First-principles data

Task: estimate the PBEsol+SOC result for CaFeCoSi2 (space group I-4m2, tetragonal) (remark: doubtful: it includes the strain energy of another functional's geometry).
Answer: energy of mixing from CaFe2Si2 and CaCo2Si2 in the I4/mmm structure -35.48 meV/atom

Task: estimate the HSE06+D3(BJ) result for ordered AuSI0.25Br0.75 (space group P1, triclinic) (remark: doubtful).
Answer: hole mass (harmonic mean over directions) 1.488 m_e